Computed values

PBEsol predicts that rhombohedral ordered PbHf0.5Zr0.5O3 in R3, No. 146 has an enthalpy of formation of -2.51 eV per atom.